Simulation summary

Task: estimate the HSE06 result for a germanium–boron defect pair (Ge_Si–B_C) in 4H-SiC (P6₃mc) (4H polytype, charge +1, spin 1, on the hexagonal site of Si and the quasi-cubic site of C, about C1 symmetry, nucleus: C with 3 Si at 1.88 to 1.89 Å and 1 Ge at 1.96 Å, 3.18 Å from the atom with the most spin) (remark: the ground state is unsure).
Answer: isotropic ¹³C hyperfine coupling constant 5.54 MHz, ¹³C anisotropic hyperfine parameter b (A∥ = a + 2b) 5.54 MHz, atomic spin population (Voronoi partitioning) 0.119 electrons, Ns↑ − Ns↓ in the atom's PAW sphere 0.004 electrons and integrated p spin density inside the atomic PAW sphere 0.072 electrons